Computed values

MnP-type platinum monosilicide, (0 1 0)-oriented surface, 3.6 Å thick by GGA-PBEsol -> electronic DOS in a window of about ±0.2 eV centered on the Fermi energy 0.620 states/eV per atom
WMoSe4 (space group Pmma), sheet, 1 layer by LDA -> CBM depth below vacuum 3.73 eV
GeSiC2 (space group R3m), neutral antisite Si on the C sublattice (site 2 of 2), 28-atom cell, chemical potentials of the pure elements by PET-OMat-S (machine-learned potential) -> defect formation enthalpy ΔH_f 1.30 eV
Mn2ZnS3 (space group Immm), (0 0 1)-oriented surface, 10.7 Å thick by GGA-PBEsol (remark: not the ground state) -> vacuum work function 4.33 eV
VWCrN3 (space group P3m1), C substituting for N (next to 3 Cr and 3 W), 8.33% C by r²SCAN -> electronic DOS in a window of about ±0.4 eV centered on the Fermi energy 0.584 states/eV per atom
HgLiTe (space group Pnma), (1 0 0)-oriented surface, 15.7 Å thick by GGA-PBEsol (remark: doubtful: the cells may differ in a second way, such as a distortion that only some of them made, so their differences needn't come from the stated change) -> E_surf 0.32 J m⁻²
ZnSiH6 (space group Imma) by GGA-PBE -> lattice parameter a 6.360 Å, lattice parameter b 6.420 Å, lattice constant c 9.340 Å
KRbNiO2 (space group Cmcm) by GGA-PBE (remark: doubtful) -> CBM effective mass 7.09 m0
Cs2ClBr (space group P4/mmm), neutral Cs vacancy, 32-atom cell, from the pure elements by r²SCAN -> defect formation enthalpy ΔH_f 5.08 eV
Hf3TiN4 (space group Pm-3m) by GGA-PBEsol (remark: doubtful: it includes the strain energy of another functional's geometry) -> ΔE_mix vs. Fm-3m TiN and Fm-3m HfN 22.95 meV atom⁻¹
MgZnGeO4 (space group C2/m) by GGA-PBE -> shear modulus (VRH average) 31.66 GPa, Hill-averaged Young's modulus 86.79 GPa, Voigt-Reuss-Hill Poisson ratio ν_VRH 0.370
wurtzite cadmium(II) selenide, (11-20)-oriented surface, 6.5 Å thick by GGA-PBEsol -> CBM depth below vacuum 4.07 eV; vs measured: CdSe (P63mc): electron affinity = 4.95 eV (approximate value)